Compound & Case & Method & Remark & ⁷¹Ga QCC (C_Q) [MHz] & Quadrupole asymmetry parameter η \\
\hline
amorphous InGaZnO4 & Ga atom (with a share of the trapped electrons; neighbours O at 1.89 and 1.95 Å; H at 1.62 Å; nearest metal In at 2.61 Å; 1.59 Å from the defect) at an O vacancy holding one H (charge -1; as H on metal; the missing O was bonded to 1 In, 1 Ga and 1 Zn; nearest metals In at 1.5 Å, Ga at 1.6 Å, Ga at 2.6 Å, Ga at 3.5 Å and Ga at 3.6 Å) & DFT (r2SCAN) & such values missed their lab check; a learned potential made the glass; the structure isn't a minimum in HSE06; metals trap two of the electrons, and in HSE06 such forms are almost never as stable as charge +1 & -23.2 & 0.81 \\